With r2SCAN+SOC, we obtain for Sn substituting for Al in PtNi3Al4 (space group I4/mmm) (1 in 16) (remark: doubtful: it includes the strain energy of another functional's geometry) a substitution energy of 1.92 eV.
With PBEsol, we obtain for Cd at the Tl position (CdTl) in Au$_{2}$Tl$_{2}$ThTe$_{4}$ (space group C2/m, monoclinic) (1 out of 8) a substitution energy of 0.61 eV.
Calculations on Pb at the Sn position (PbSn) in Sn$_{2}$AlLa$_{9}$ (space group P4/mmm, tetragonal) (1 out of 4) with PBEsol yield a substitution energy of 0.42 eV.
Calculations on Ag at the Mg position (AgMg) in Zn$_{4}$MgCa$_{2}$Ge$_{3}$ (space group P$\bar{4}$m2, tetragonal) (1 out of 4) with PBEsol yield a substitution energy of 0.09 eV.
Calculations on Ge at the P position (GeP) (next to 1 Al and 3 Ga) in Al$_{3}$Ga$_{2}$N$_{3}$P$_{2}$ (space group R3m, rhombohedral) (1 out of 8) with LDA (remark: doubtful: it includes the strain energy of another functional's geometry) yield a substitution energy of 1.31 eV.
Calculations on Cr at the Zr position (CrZr) in cubic ZrBaO$_{3}$ (space group Pm$\bar{3}$m, cubic) (1 out of 8) with LDA (remark: doubtful: it includes the strain energy of another functional's geometry) yield a substitution energy of 5.61 eV.
Calculations on Pd at the Cd position (PdCd) in Cd$_{2}$GeAs$_{4}$ (space group Pnma, orthorhombic) (1 out of 8) with HSE06 yield a substitution energy of 0.24 eV.
With LDA, we obtain for P at the S position (PS) in CuAg$_{2}$SbS$_{4}$ (space group I$\bar{4}$2m, tetragonal) (1 out of 16) (remark: doubtful: it includes the strain energy of another functional's geometry) a substitution energy of 1.01 eV.
Calculations on a P_Te center in silver copper aluminum telluride AgCuAl2Te4 (space group I-4) (1/16 substitution) with SOGGA (remark: doubtful: it includes the strain energy of another functional's geometry) yield a substitution energy of 0.64 eV.
With BEEF-vdW, we obtain for In at the Ag position (InAg) in Cu$_{7}$Ag (space group Cmmm, orthorhombic) (1 out of 4) (remark: doubtful: it includes the strain energy of another functional's geometry) a substitution energy of -0.12 eV.
Calculations on K substituting for Ca in K2NiF4-type Ca2SiO4 (space group I4/mmm) (1 in 10) with PBEsol yield a substitution energy of 5.11 eV.
With LDA, we obtain for Cu substituting for Ni in Zr3Ni (space group Cmcm) (1 in 6) (remark: doubtful: it includes the strain energy of another functional's geometry) a substitution energy of 0.74 eV.